DFT results

rock-salt PbTe [Fm-3m, no. 225], neutral Pb vacancy, 32-atom host supercell
functional: PBEsol
mean outward displacement of first-shell atoms from the defect site: -0.001 Å
maximum host-atom displacement: 0.031 Å

Mg3ZnS3O [Amm2, no. 38], neutral Zn vacancy, 32-atom host supercell
functional: r²SCAN
mean outward displacement of first-shell atoms from the defect site: -0.127 Å
maximum host-atom displacement: 0.234 Å

Sc4AlN5 [C2/m, no. 12], neutral N vacancy (next to 2 Al and 4 Sc), 30-atom host supercell
functional: PBE
mean outward displacement of first-shell atoms from the defect site: 0.080 Å
maximum host-atom displacement: 0.120 Å

Ga2AlAs3 [P3m1, no. 156], neutral Al vacancy, biaxially strained by +3% in the (0001) plane ({111} in cubic notation), cell of 24 atoms
functional: PBEsol
mean outward displacement of first-shell atoms from the defect site: -0.134 Å
maximum host-atom displacement: 0.313 Å

MnBi2Te4 [R-3m], neutral Te vacancy (next to 3 Bi), 28-atom cell
functional: PBE+D3(BJ)
mean outward displacement of first-shell atoms from the defect site: -0.198 Å
maximum host-atom displacement: 0.216 Å

rutile-type IrO2, neutral O vacancy, 24-atom host supercell
functional: PBEsol
mean outward displacement of first-shell atoms from the defect site: -0.130 Å
maximum host-atom displacement: 0.204 Å

K2SbNbO6 [Pmm2, no. 25], neutral Sb vacancy, 40-atom host supercell
functional: r²SCAN
mean outward displacement of first-shell atoms from the defect site: 0.099 Å
maximum host-atom displacement: 0.173 Å

Li2Mg3As2S [P4/mmm, no. 123], neutral Mg vacancy (6-fold site), 32-atom host supercell
functional: PBE
mean outward displacement of first-shell atoms from the defect site: 0.169 Å
maximum host-atom displacement: 0.221 Å

Al4P3As [Amm2, no. 38], neutral P vacancy (site 2 of 2), 32-atom host supercell
functional: r²SCAN
mean outward displacement of first-shell atoms from the defect site: -0.109 Å
maximum host-atom displacement: 0.395 Å

Zn2SSe [P3m1, no. 156], neutral Zn vacancy (site 4 of 6), 48-atom host supercell
functional: PBEsol
mean outward displacement of first-shell atoms from the defect site: -0.079 Å
maximum host-atom displacement: 0.256 Å

TaNb2N3 [P-62m], neutral N vacancy, 36-atom cell
functional: PBEsol
mean outward displacement of first-shell atoms from the defect site: 0.010 Å
maximum host-atom displacement: 0.016 Å

spinel Sn3N4, neutral N vacancy, 28-atom host supercell
functional: PBE
mean outward displacement of first-shell atoms from the defect site: 0.004 Å
maximum host-atom displacement: 0.153 Å

InS [C2/m, no. 12], neutral S-on-In antisite defect, +1% biaxial strain in the (001) plane, 36-atom supercell
functional: PBE+D3(BJ)
mean outward displacement of first-shell atoms from the defect site: 0.016 Å
maximum host-atom displacement: 0.486 Å

In3Al3PAs5 [Pmm2], neutral As-on-In antisite (site 2 of 3), 24-atom cell
functional: PBE
mean outward displacement of first-shell atoms from the defect site: -0.011 Å
maximum host-atom displacement: 0.023 Å

WMoSi4 [Cmme, no. 67], neutral W vacancy, 36-atom host supercell
functional: PBEsol
mean outward displacement of first-shell atoms from the defect site: -0.043 Å
maximum host-atom displacement: 0.080 Å

Hf2Ta3C5 [Immm, no. 71], neutral Hf vacancy, 30-atom host supercell
functional: PBEsol
mean outward displacement of first-shell atoms from the defect site: 0.054 Å
maximum host-atom displacement: 0.088 Å

GaAl3O6 [Cm, no. 8], neutral O vacancy (site 1 of 6), 30-atom host supercell
functional: PBE
mean outward displacement of first-shell atoms from the defect site: -0.040 Å
maximum host-atom displacement: 0.212 Å

Hf2Ti2C3N [R-3m, no. 166], neutral Ti vacancy, 32-atom host supercell
functional: PBEsol
mean outward displacement of first-shell atoms from the defect site: 0.065 Å
maximum host-atom displacement: 0.070 Å

InGaZnO4 [R3m, no. 160], neutral Ga vacancy, 28-atom host supercell
functional: PBEsol
mean outward displacement of first-shell atoms from the defect site: 0.166 Å
maximum host-atom displacement: 0.440 Å

MgCdS2 [R-3m, no. 166], neutral Mg vacancy, 28-atom host supercell
functional: r²SCAN
mean outward displacement of first-shell atoms from the defect site: 0.143 Å
maximum host-atom displacement: 0.147 Å

WMo3S6Se2 [P3m1, no. 156], neutral Se vacancy (next to 3 W), 36-atom host supercell
functional: PBE+D3(BJ)
mean outward displacement of first-shell atoms from the defect site: -0.060 Å
maximum host-atom displacement: 0.069 Å

GeSi5N8 [R-3m, no. 166], neutral N vacancy (next to 4 Si), 28-atom host supercell
functional: PBE
mean outward displacement of first-shell atoms from the defect site: 0.035 Å
maximum host-atom displacement: 0.054 Å

Sc2InN3 [P-3m1, no. 164], neutral Sc-on-In antisite defect, 36-atom host supercell
functional: PBE
mean outward displacement of first-shell atoms from the defect site: -0.044 Å
maximum host-atom displacement: 0.069 Å

GaAlAs2 [P3m1, no. 156], neutral Al vacancy, -0.8% biaxial strain in the (0001) plane, 36-atom supercell
functional: PBEsol
mean outward displacement of first-shell atoms from the defect site: -0.282 Å
maximum host-atom displacement: 0.334 Å